DFT results

Within r2SCAN, Cs2Rb2AuI2Br [Cmmm] (remark: doubtful) is found to have a hole eff. mass (directional harmonic avg.) of 3.341 m_e.

Hf2Te [I4/mmm, no. 139] was studied in TM, where its electronic DOS in a window of about ±0.2 eV centered on the Fermi energy equals 0.694 states/eV per atom and its average vF equals 4.919 10⁵ m/s.

Within HSE06, InCuPd4 [P3m1, no. 156] (on the lattice of Ag4CuIn) is found to have a magnetic moment per atom of 0.15 μ_B/atom.

Within LDA, NiV [P2/m, no. 10] (remark: doubtful: the cells may differ in a second way, such as a distortion that only some of them made, so their differences needn't come from the stated change) is found to have an electronic DOS in a window of about ±0.4 eV centered on the Fermi energy of 1.084 states/eV per atom.